V3O7 (space group I4/mmm); r²SCAN+U; d ln μ/d ln V of the magnetic moment μ 0.37; incompressibility K 164 GPa
Zr2NbMoC4 (space group No. 160); r2SCAN (remark: metallic, and in good metals electrons carry most of the heat); Pugh ratio (K/G) 1.47; longitudinal wave velocity 8.48 km s⁻¹; vt 5.07 km s⁻¹; average sound velocity 5.61 km s⁻¹; ΘD 732 K; glass limit of κ_lat 2.0 W/m·K